Compound & Symmetry & System & Theory & Remark & Result & experiment \\
\hline
LaCuZn₂Si & Imm2, no. 44 & - & r²SCAN & - & energy of formation -0.48 eV/atom & - \\
NbVRu₃Ge₂ & R3m, no. 160 & SL with (m, n) = (1, 1) & PET-OMat-S (machine-learned potential) & - & bulk modulus 208 GPa & - \\
Y₃PSb₂ & I4/mmm, no. 139 & - & GGA-PBEsol & - & calculated band gap 0.00 eV & - \\
Cu₂AlInBr₈ & C2, no. 5 & SL with (m, n) = (1, 1) & r²SCAN & - & energy of formation -1.01 eV/atom & - \\
Ca₄AgAuN₂ & Amm2, no. 38 & SL with (m, n) = (1, 1) & GGA-PBEsol & - & calculated band gap 0.00 eV & - \\
Mn₁₀FeCo & Cmmm, no. 65 & SL with (m, n) = (1, 1) & GGA-PBEsol & doubtful & mean distance from Fe to its 12 nearest neighbours 2.443 Å & - \\
SrCaIr₂O₆ & Amm2, no. 38 & SL with (m, n) = (1, 1) & r²SCAN & - & density 8.595 g/cm³; mean distance to the nearest neighbour 2.090 Å; lattice constant a 7.361 Å; lattice constant b 3.204 Å; lattice constant c 9.962 Å; mean distance from Ca to its 8 nearest neighbours 2.457 Å & - \\
LuKF4 & P4/mmm & - & LDA & - & calculated band gap 5.88 eV & - \\
Ir₄Rh & I4/m, no. 87 & - & r²SCAN & - & density of states within about 0.4 eV of the Fermi level 0.998 states/eV per atom & - \\
InBi (indium monobismuthide) & P4/nmm, no. 129 & - & GGA-PBEsol & - & lattice constant a 4.897 Å; lattice constant c 4.871 Å; density 9.207 g/cm³; mean distance to the nearest neighbour 3.131 Å; mean distance from Bi to its 4 nearest neighbours 3.131 Å & a = 5.014, c = 4.784 Å (tetragonal) \\
WCo₄Cu & F4̄3m, no. 216 & - & GGA-PBEsol & - & energy of formation 0.07 eV/atom & - \\
LaRhPdSbAs & P4/nmm, no. 129 & - & GGA-PBEsol & - & calculated band gap 0.00 eV & - \\